DFT results

titanium vanadium molybdenum oxide TiV₂MoO₁₀ (P4), neutral Va_O (next to 1 Mo and 1 V), 28-atom cell
functional: r²SCAN
remark: doubtful: differences from other cells or methods may come from unequal k-meshes, smearings or other settings
largest spin moment on one atom: 0.680 μB

strontium vanadium oxide SrV₄O₁₀ (P1̄)
functional: GGA-PBEsol
largest spin moment on one atom: 0.449 μB